formula & space group & system & method & remark & result \\
\hline
Co(0001) + 1.2 Br nm⁻² (terrace) & - & etch step *CoBr + *Br → CoBr2(g) (the Co is an adatom, and takes Br from the terrace), simulation cell with a 0.84 nm² cross-section parallel to the surface & rev-vdW-DF2//r2SCAN+rVV10 & not checked against measurements & reaction energy (to the adsorbed products, before desorption) 0.05 eV \\
O2* → 2 O* step over Ir(111) with ethylcyclopentadienyl (EtCp) preadsorbed at 1.2 ligands/nm² & - & 1.61 nm² of surface per periodic cell & optB88-vdW//rev-vdW-DF2 & not checked against measurements & reaction energy (each species adsorbed separately) -2.17 eV \\
reaction Ti(CH3)(Cp)* → Ti(CH3)* + (Cp)* on Si-terminated C54-TiSi2(111) & - & - & optB88-vdW//rev-vdW-DF2 & this method puts whole depositions too far uphill; the surface itself rearranges & reaction energy (each species adsorbed separately) 0.52 eV \\
bare W(110) versus amorphous Si2N2O with 1.7 NH2, 3.4 OH and 3.4 NH per nm² & - & initial uptake of tetrakis(dimethylamido)hafnium after the inhibitor aniline (100 Pa; a full layer wherever it stays), precursor partial pressure 10 Pa & transition-state theory on r2SCAN+rVV10 (no better than guessing on published processes) & this method missed its lab check on sticking probabilities; first steps on ideal surfaces, not a film's selectivity; one patch of a glass that a learned potential made; the slab has a lower form; this approach missed its lab check on selectivity; uptake on W(110) is rough & log10 of the uptake rate on W(110) over that on Si2N2O (150 °C) -3.8; log10 of the uptake rate on W(110) over that on Si2N2O (250 °C) -4.1 \\
reaction Ru(EtCp)(dmpd)* + O* → Ru(EtCp)* + CH3C(CH2)CHC(CH3)CH2O* on Ru(0001) & - & dmpd: 2,4-dimethylpentadienyl & optB88-vdW//rev-vdW-DF2 & this method puts whole depositions too far uphill; an adsorbed state has a lower form, perhaps behind a barrier & reaction energy (each species adsorbed separately) -1.59 eV \\
4H-SiC & - & Cr replacing C (Cr(C)), 4H, Cr_C(k), q = +1, 3 unpaired spins, relaxed to an off-site Cr_i–V_C-like geometry, no phonon–carrier scattering, orientational average & r2SCAN + T-matrix and Boltzmann transport & this method missed its lab check on dopants that give free carriers; the defect's scattering is probably a little low; leaves out scattering by the defect's spin or reorientation & lattice thermal conductivity at 300 K (1e17 defects/cm³) 426 W/(m K); lattice thermal conductivity at 300 K (1e18 defects/cm³) 404 W/(m K); lattice thermal conductivity at 300 K (1e19 defects/cm³) 304 W/(m K); lattice thermal conductivity at 300 K (1e20 defects/cm³) 153 W/(m K) \\
amorphous Al2O3 with 7.2×10¹⁴ OH/cm² & - & reaction [C2H5O]* + Mo(NtBu)2(NMe2)2 → NMe2* + [C2H5O]Mo(NtBu)2(NMe2) (Mo(NtBu)2(NMe2)2 = bis(tert-butylimido)bis(dimethylamido)molybdenum) at a full inhibitor layer of ethanol (bound by EtOH + OH* → C2H5O* + H2O; 5.4 per nm²), cell footprint 1.11 nm² & ωB97M-V//r2SCAN+rVV10 & not checked against measurements; one patch of a glass that a learned potential made; the slab has a lower form & reaction energy (from the separated reactants to the separated products) 1.35 eV \\
hexagonal La2O3 & P-3m1 & Al on La's site, charge -1, spin 1/2, about Cs symmetry, nucleus: La with 7 O at 2.34 to 2.77 Å, 4.09 Å from the atom with the most spin, mean of 2 alike & r2SCAN on HSE06 geometries & the cell is far too small for this state & net spin on the atom (in its Voronoi cell) 0.005 electrons \\